DFT (PBEsol) gives ZnPb3S4 [C2/m] (remark: doubtful) an average electronic part of the relative permittivity of 14.68 and an orientationally averaged refractive index in the long-wavelength limit of 3.832.
DFT (PBEsol) gives La2HfZrO7 [Cm] an average electronic part of the relative permittivity of 3.824 and an orientationally averaged refractive index in the long-wavelength limit of 1.956.
AK13 gives Ca6HfSe5S3 [Fmm2] an average electronic part of the relative permittivity of 4.436 and an orientationally averaged refractive index in the long-wavelength limit of 2.106.
r2SCAN meta-GGA predicts that K3CuAg2C6 [C2/m] has an average electronic part of the relative permittivity of 3.427 and an orientationally averaged refractive index in the long-wavelength limit of 1.851.
r2SCAN+D3(BJ) gives SrIn2SnO6 [R3] an average electronic part of the relative permittivity of 4.109, an orientationally averaged refractive index in the long-wavelength limit of 2.027 and an extraordinary minus ordinary refractive index of -0.048.
r2SCAN meta-GGA predicts that ZnCdGeSe4 [I-4] has an average electronic part of the relative permittivity of 6.397 and an orientationally averaged refractive index in the long-wavelength limit of 2.529.
DFT (PBEsol) gives PbBeZn2S4 [P3m1] (remark: doubtful) an average electronic part of the relative permittivity of 7.378 and an orientationally averaged refractive index in the long-wavelength limit of 2.716.
r2SCAN meta-GGA predicts that Mg2Si2PSb3 [C2] (remark: doubtful) has an average electronic part of the relative permittivity of 10.49 and an orientationally averaged refractive index in the long-wavelength limit of 3.239.
DFT (PBEsol) gives Sc2BiSb5S12 [P1] an average electronic part of the relative permittivity of 11.23 and an orientationally averaged refractive index in the long-wavelength limit of 3.351.
DFT-LDA gives BeAuVO4 [I-4] (remark: doubtful) an average electronic part of the relative permittivity of 6.582 and an orientationally averaged refractive index in the long-wavelength limit of 2.566.
DFT (PBEsol) gives Hf2ZrS6 [Cm] (+2% uniaxial strain along [100], other dimensions held) (remark: doubtful) an average electronic part of the relative permittivity of 10.76 and an orientationally averaged refractive index in the long-wavelength limit of 3.280.
SG4 predicts that RbIBrCl [R3m] has an average electronic part of the relative permittivity of 3.510, an orientationally averaged refractive index in the long-wavelength limit of 1.873 and an extraordinary minus ordinary refractive index of 0.533.
DFT (PBEsol) predicts that RbO2Cl [Cmcm] ((001)-plane biaxial strain: +0.5%) has an average electronic part of the relative permittivity of 2.578 and an orientationally averaged refractive index in the long-wavelength limit of 1.606.
DFT (PBEsol) predicts that Sr3Al2P4 [C2/c] (remark: doubtful) has an average electronic part of the relative permittivity of 8.593 and an orientationally averaged refractive index in the long-wavelength limit of 2.931.
r2SCAN+D3(BJ) gives LiNbO3 [P-1] an average electronic part of the relative permittivity of 3.953 and an orientationally averaged refractive index in the long-wavelength limit of 1.988. Experimentally, LiNbO3 (R3c) has an electronic permittivity of 4.5 (single crystal, at 1060 nm, square of refractive index at 1.06 um) and a refractive index of 2.21 (at 1550 nm).
DFT (PBEsol) gives K5CuSbAs [R3m] (remark: doubtful) an average electronic part of the relative permittivity of 6.608 and an orientationally averaged refractive index in the long-wavelength limit of 2.571.
DFT (PBEsol) predicts that BaSnS3 [C2/m] (remark: doubtful) has an average electronic part of the relative permittivity of 7.431 and an orientationally averaged refractive index in the long-wavelength limit of 2.726.
r2SCAN+D3(BJ)-ATM gives Cs2OsO2Br4 [C2/m] an average electronic part of the relative permittivity of 3.086 and an orientationally averaged refractive index in the long-wavelength limit of 1.757.
DFT (PBEsol) gives Ca2PF [Pmmn] (remark: doubtful) an average electronic part of the relative permittivity of 6.416 and an orientationally averaged refractive index in the long-wavelength limit of 2.533.
DFT (PBEsol) predicts that AgAu2TeSe3Br [Cm] (remark: doubtful) has an average electronic part of the relative permittivity of 13.89 and an orientationally averaged refractive index in the long-wavelength limit of 3.727.
DFT (PBEsol) predicts that CdZn5STe5 [Cm] (remark: doubtful) has an average electronic part of the relative permittivity of 8.546 and an orientationally averaged refractive index in the long-wavelength limit of 2.923.
DFT (PBEsol) gives Ag2AuTlTiO4 [P-42m] (remark: doubtful) an average electronic part of the relative permittivity of 5.600 and an orientationally averaged refractive index in the long-wavelength limit of 2.366.
r2SCAN meta-GGA gives In2P2S2Te5Se [P1] ([010] axis strained uniaxially by +1%) (remark: doubtful) an average electronic part of the relative permittivity of 8.142 and an orientationally averaged refractive index in the long-wavelength limit of 2.853.
r2SCAN+D3(BJ)-ATM gives MgGa4O7 [C2/c] (6 GPa) an average electronic part of the relative permittivity of 3.210 and an orientationally averaged refractive index in the long-wavelength limit of 1.792.